First-principles data

Task: estimate the r2SCAN result for an O atom (bonded to 3 In and 1 Zn; 2.36 Å from the defect) at interstitial H (charge -1; as a hydroxyl; nearest metals Ga at 2.4 Å, In at 2.5 Å, Zn at 2.6 Å, In at 2.7 Å and Zn at 2.7 Å) in non-crystalline InGaZnO4 formed by cooling at 270 kelvin per picosecond (remark: not checked against measurements; a learned potential made the glass; it may ionize in a larger cell; metals trap two of the electrons, and in HSE06 such forms are almost never as stable as charge +1; includes a lasting rearrangement of the glass; without the cell's charged background, about 0.2 eV higher per unit of positive charge; with the core hole its sign may differ).
Answer: O 1s XPS binding energy shift (initial-state approximation) referenced to the mean of all O sites in the defect-free film -0.07 eV and O 1s BE shift (initial state only, same atom, defective minus pristine) -0.09 eV